## amorphous Ga2O3, one Ne atom, at one cell's bottleneck, in a ring of 5 Ga and 5 O atoms, centred 1.47 Å from the nearest atom of the undisturbed glass, closest contact Ne to O 2.34 Å
r2SCAN+rVV10 results
remark: a learned potential made the glass; bonds of the glass change
length of the hop over the barrier: 4.3 Å
largest net move of an atom of the glass in the hop over the barrier: 0.4 Å
barrier of that single hop from its shallower side (at coarser settings): 1.31 eV
barrier of that single hop from its deeper side (at coarser settings): 1.37 eV

## non-crystalline GeSe, one Ar atom, at one cell's bottleneck, in a ring of 8 Ge and 5 Se atoms, centred 1.97 Å from the nearest atom of the undisturbed glass, closest contact Ar to Se 2.93 Å
r2SCAN+rVV10 results
remark: a learned potential made the glass; the top is approximate, as no saddle converged
length of the hop over the barrier: 4.0 Å
largest net move of an atom of the glass in the hop over the barrier: 1.3 Å
barrier of that single hop from its shallower side (at coarser settings): 0.22 eV
barrier of that single hop from its deeper side (at coarser settings): 1.44 eV

## amorphous Zr2Al2O7, one Kr atom, at one cell's bottleneck, centred 0.89 Å from the nearest atom of the undisturbed glass, closest contact Kr to O 2.59 Å
r2SCAN+rVV10 results
remark: a learned potential made the glass; bonds of the glass change; the gas only turns or shifts at the saddle; a lower path may be missing
length of the hop over the barrier: 0.2 Å
largest net move of an atom of the glass in the hop over the barrier: 2.0 Å
barrier of that single hop from its shallower side (at coarser settings): 0.65 eV
barrier of that single hop from its deeper side (at coarser settings): 1.51 eV

## borosilicate glass with four B to 15 Si (modelled as Si30B8O72), one HF molecule, at one cell's bottleneck, in a ring of 6 Si, 2 B and 8 O atoms, centred 2.03 Å from the nearest atom of the undisturbed glass, closest contact H to O 1.54 Å
r2SCAN+rVV10 results
remark: the glass is a bond-switching model
length of the hop over the barrier: 4.2 Å
largest net move of an atom of the glass in the hop over the barrier: 0.3 Å
barrier of that single hop from its shallower side (at coarser settings): 0.22 eV
barrier of that single hop from its deeper side (at coarser settings): 0.64 eV

## amorphous hydrogenated silicon carbonitride (a-SiCN:H) containing 21 at.% hydrogen (Si46N32C26H28 model), one HCl molecule, at one cell's bottleneck, in a ring of 10 Si, 6 C and 4 N atoms, centred 1.77 Å from the nearest atom of the undisturbed glass, closest contact H to H 1.42 Å
r2SCAN+rVV10 results
remark: the glass is a bond-switching model; for the intact gas, which may also react with the glass
length of the hop over the barrier: 4.9 Å
largest net move of an atom of the glass in the hop over the barrier: 0.4 Å
barrier of that single hop from its shallower side (at coarser settings): 0.88 eV
barrier of that single hop from its deeper side (at coarser settings): 1.02 eV